a calculation of effective masses (r2SCAN on HSE06's structure, without spin-orbit coupling) run on SrZnAsH in P3m1, trigonal finished: hole mass in the lightest direction = 0.47 mₑ, hole mass in the heaviest direction = 0.69 mₑ, density-of-states mass of the holes = 0.49 mₑ, holes' distance to the next band at their edge = 0.21 eV, holes' least distance to the next band, among the states near their edge = 0.14 eV
a calculation of effective masses (r2SCAN on HSE06's structure, without spin-orbit coupling) run on Li2SnO3 in C2/m finished: hole mass in the lightest direction = 1.58 mₑ, hole mass in the heaviest direction = 3.73 mₑ, holes' distance to the next band at their edge = 0.36 eV, electrons' least distance to the next band, among the states near their edge = 3.03 eV, holes' least distance to the next band, among the states near their edge = 0.00 eV
a calculation of effective masses (r2SCAN on HSE06+D3's structure, without spin-orbit coupling) run on Cs₂Pt intermetallic in P3̄m1, trigonal finished: hole mass in the lightest direction = 0.99 mₑ, hole mass in the heaviest direction = 8.50 mₑ, holes' distance to the next band at their edge = 0.20 eV, electrons' least distance to the next band, among the states near their edge = 1.08 eV, holes' least distance to the next band, among the states near their edge = 0.09 eV, mean mass of the heavier carrier in r2SCAN = 2.41 mₑ
a calculation of effective masses (r2SCAN on HSE06's structure, without spin-orbit coupling) run on YAuO₂ (yttrium gold oxide) in P6₃/mmc, hexagonal finished: hole mass in the lightest direction = 0.86 mₑ, hole mass in the heaviest direction = 8.65 mₑ, holes' distance to the next band at their edge = 0.13 eV, electrons' least distance to the next band, among the states near their edge = 0.39 eV, holes' least distance to the next band, among the states near their edge = 0.00 eV, distance from the electrons' edge to the other spin's = 0.00 eV
a calculation of effective masses (r2SCAN on HSE06's structure, without spin-orbit coupling) run on AlSbO4 in P2/c finished: hole mass in the lightest direction = 1.31 mₑ, hole mass in the heaviest direction = 9.98 mₑ, holes' distance to the next band at their edge = 0.38 eV, electrons' least distance to the next band, among the states near their edge = 2.68 eV, holes' least distance to the next band, among the states near their edge = 0.08 eV
a calculation of effective masses (r2SCAN on HSE06's structure, without spin-orbit coupling) run on YCd₂InS₄ (yttrium cadmium indium sulfide) in P3̄m1, trigonal finished: hole mass in the lightest direction = 0.84 mₑ, hole mass in the heaviest direction = 1.27 mₑ, holes' distance to the next band at their edge = 1.15 eV, electrons' least distance to the next band, among the states near their edge = 1.43 eV, least vertical distance from the holes' band to the next, near its edge, in r2SCAN = 0.85 eV
a calculation of effective masses (r2SCAN on HSE06+D3's structure, without spin-orbit coupling) run on AgSbI₄ in C2/m, monoclinic finished: hole mass in the lightest direction = 0.47 mₑ, hole mass in the heaviest direction = 49.32 mₑ, holes' distance to the next band at their edge = 0.98 eV, electrons' least distance to the next band, among the states near their edge = 0.18 eV, holes' least distance to the next band, among the states near their edge = 0.19 eV, distance from the electrons' edge to the other spin's = 0.00 eV
a calculation of effective masses (r2SCAN on HSE06's structure, without spin-orbit coupling) run on CsAgPdCl₆ (cesium silver palladium chloride) in F4̄3m, cubic finished: hole mass in the lightest direction = 2.37 mₑ, hole mass in the heaviest direction = 2.37 mₑ, holes' distance to the next band at their edge = 0.00 eV, electrons' least distance to the next band, among the states near their edge = 1.75 eV, holes' least distance to the next band, among the states near their edge = 0.00 eV, greatest mass of either carrier in any direction in r2SCAN = 2.37 mₑ
a calculation of effective masses (r2SCAN on HSE06's structure, without spin-orbit coupling) run on Sr₂AlSbO₆ in Fm3̄m, cubic finished: hole mass in the lightest direction = 1.71 mₑ, hole mass in the heaviest direction = 1.71 mₑ, holes' distance to the next band at their edge = 0.00 eV, electrons' least distance to the next band, among the states near their edge = 2.79 eV, holes' least distance to the next band, among the states near their edge = 0.00 eV
a calculation of effective masses (r2SCAN on HSE06's structure, without spin-orbit coupling) run on ordered Ba₀.₅Sr₀.₅O in P6₃/mmc, hexagonal finished: hole mass in the lightest direction = 0.70 mₑ, hole mass in the heaviest direction = 2.03 mₑ, holes' distance to the next band at their edge = 0.51 eV, electrons' least distance to the next band, among the states near their edge = 0.66 eV, holes' least distance to the next band, among the states near their edge = 0.10 eV, distance from the electrons' edge to the other spin's = 0.00 eV
a calculation of effective masses (r2SCAN on HSE06's structure, without spin-orbit coupling) run on inverse spinel Mg₂SnO₄ in Imma, orthorhombic finished: hole mass in the lightest direction = 1.12 mₑ, holes' distance to the next band at their edge = 0.04 eV, electrons' least distance to the next band, among the states near their edge = 2.42 eV, holes' least distance to the next band, among the states near their edge = 0.00 eV
r2SCAN+D4 run on MoAsTeSe in P3̄m1, trigonal finished: hole mass in the lightest direction = 0.83 mₑ, holes' distance to the next band at their edge = 0.45 eV, mean hole mass within the layers = 0.83 mₑ
a calculation of effective masses (r2SCAN on HSE06's structure, without spin-orbit coupling) run on CsLaO₂ (cesium lanthanum oxide) in P6₃/mmc, hexagonal finished: hole mass in the lightest direction = 2.63 mₑ, hole mass in the heaviest direction = 2.75 mₑ, holes' distance to the next band at their edge = 0.25 eV, electrons' least distance to the next band, among the states near their edge = 0.41 eV, holes' least distance to the next band, among the states near their edge = 0.00 eV, distance from the electrons' edge to the other spin's = 0.00 eV
a calculation of effective masses (r2SCAN on HSE06's structure, without spin-orbit coupling) run on Sr₃SnSe₂S₂ in Fmm2, orthorhombic finished: hole mass in the lightest direction = 0.14 mₑ, hole mass in the heaviest direction = 9.01 mₑ, holes' distance to the next band at their edge = 1.98 eV, electrons' least distance to the next band, among the states near their edge = 0.03 eV, holes' least distance to the next band, among the states near their edge = 1.86 eV, distance from the electrons' edge to the other spin's = 0.00 eV
r2SCAN run on Cd3AsSeCl in Cm finished: hole mass in the lightest direction = 0.17 mₑ, hole mass in the heaviest direction = 4.70 mₑ, density-of-states mass of the holes = 1.10 mₑ, holes' distance to the next band at their edge = 0.90 eV, holes' least distance to the next band, among the states near their edge = 0.53 eV, distance from the holes' edge to the other spin's = 0.00 eV
a calculation of effective masses (r2SCAN on HSE06's structure, without spin-orbit coupling) run on ilmenite-type LiAsO₃ finished: hole mass in the lightest direction = 3.14 mₑ, hole mass in the heaviest direction = 7.00 mₑ, holes' distance to the next band at their edge = 0.14 eV, electrons' least distance to the next band, among the states near their edge = 1.94 eV, holes' least distance to the next band, among the states near their edge = 0.01 eV